DFT-HSE06 gives Ba<sub>2</sub>ZrPdO<sub>6</sub> (space group Fm-3m) a formation energy of -2.48 eV/atom.
BEEF-vdW predicts that Cu<sub>3</sub>Te<sub>2</sub> (space group Cmcm) has a formation energy of 0.05 eV/atom.
DFT-r2SCAN gives Mn<sub>2</sub>Rh<sub>5</sub>Cu (space group I4/mmm) (remark: not the ground state; doubtful: it includes the strain energy of another functional's geometry) a formation energy of -0.14 eV/atom.
HSE06+D3(BJ) predicts that Bi<sub>2</sub>In<sub>2</sub>Sb<sub>2</sub>S<sub>9</sub> (space group C2/m) (remark: doubtful: it includes the strain energy of another functional's geometry) has a formation energy of -0.50 eV/atom.
PET-OMAD-S (machine-learned potential) predicts that KS (space group P6<sub>3</sub>/mmc) (initially wurtzite) has a formation energy of -0.20 eV/atom. As measured, K2S2 (P-62m) has a formation enthalpy of -432.2 kJ/mol (298 K).
DFT (LDA) gives CoRu<sub>2</sub>Sb (space group Fm-3m) a formation energy of 0.17 eV/atom.
rVV10 predicts that C<sub>12</sub>H<sub>24</sub>N<sub>2</sub>Se<sub>2</sub> (space group P-1) has a formation energy of -0.16 eV/atom.
DFT (LDA) gives MgAu2Al (space group Fm-3m) a formation energy of -0.53 eV/atom.